Computed values

Within r²SCAN+rVV10, the (10-14) surface of nitratine (NaNO3) [R-3c] is found to have an ionization potential of 6.78 eV.